We ran DFT (LDA) on a (11-20)-cut slab of Co-Ag compound CoAg (parent-cubic {110} orientation, thickness of about 8 Å, with replacement of the outermost silver by ruthenium) and found that its mean density of states in a window of roughly ±0.2 eV centred on E_F is 1.378 states/eV per atom, its spin polarization near E_F is -72.75 % and its highest spin moment of any atom is 1.914 μB. We ran DFT-r2SCAN on MoP (molybdenum phosphide) (P63/mmc) and found that its mean density of states in a window of roughly ±0.2 eV centred on E_F is 0.415 states/eV per atom and its average band velocity magnitude at E_F is 6.119 10⁵ m/s. We ran DFT-PBE on the (0 1 0) face of ordered NiSi0.5Ge0.5 (Pmc21) (film thickness 11.5 Å) and found that its mean density of states in a window of roughly ±0.2 eV centred on E_F is 0.503 states/eV per atom. We ran DFT-r2SCAN on the (11-20) face of Cs2TiPCl (P-6m2) (film thickness 8.5 Å) and found that its mean density of states in a window of roughly ±0.2 eV centred on E_F is 0.198 states/eV per atom, its spin polarization near E_F is 64.54 % and its highest spin moment of any atom is 1.391 μB. We ran DFT-PBE on Pd4Se (P-421c) and found that its mean density of states in a window of roughly ±0.2 eV centred on E_F is 0.458 states/eV per atom. When W2Si3Ge (Amm2) is calculated with DFT-r2SCAN, the mean density of states in a window of roughly ±0.2 eV centred on E_F is 0.083 states/eV per atom. When the Ag-Cu-Al compound AgCuAl (Imm2) is calculated with r2SCAN+rVV10, the mean density of states in a window of roughly ±0.2 eV centred on E_F is 0.209 states/eV per atom and the average band velocity magnitude at E_F is 11.54 10⁵ m/s. We ran r2SCAN+D3(BJ) on an atomically thin sheet of NbW3S4Se4 (Cm) (number of layers: 1) and found that its mean density of states in a window of roughly ±0.2 eV centred on E_F is 0.351 states/eV per atom. We ran optB88-vdW on a sheet of 1T-TiSe2 (P-3m1) (2 layers) and found that its mean density of states in a window of roughly ±0.2 eV centred on E_F is 0.226 states/eV per atom. When the (0 1 0) face of FeNiB2 (iron nickel boride) (Pmn21) (film thickness 5.1 Å) is calculated with revPBE (remark: doubtful), the mean density of states in a window of roughly ±0.2 eV centred on E_F is 0.772 states/eV per atom. When the (1 0 0) face of TiTaGe2Si2 (C2) (film thickness 4.3 Å) is calculated with DFT-PBEsol, the mean density of states in a window of roughly ±0.2 eV centred on E_F is 0.487 states/eV per atom. We ran vdW-DF-cx on the (100) surface of Y2Pd2Pb (P4/mbm) (7.7 Å film) (remark: doubtful) and found that its mean density of states in a window of roughly ±0.2 eV centred on E_F is 0.691 states/eV per atom. When the (1 0 0) face of PdNiGeSi (Pmn21) (film thickness 6.9 Å) is calculated with DFT-PBEsol, the mean density of states in a window of roughly ±0.2 eV centred on E_F is 0.415 states/eV per atom. When a (111) film of Al (about 12 Å thick) is calculated with r2SCAN+D4 (remark: doubtful: the k-mesh, or the interpolation on it, may be too coarse), the mean density of states in a window of roughly ±0.2 eV centred on E_F is 0.475 states/eV per atom. When a (100)-cut slab of NbSiAs (ca. 10 Å thick, outermost arsenic exchanged for nitrogen) is calculated with DFT-PBE, the mean density of states in a window of roughly ±0.2 eV centred on E_F is 0.388 states/eV per atom. When the (101) surface of MoN (I4/mmm) (5.5 Å film) is calculated with DFT-PBE, the mean density of states in a window of roughly ±0.2 eV centred on E_F is 0.803 states/eV per atom.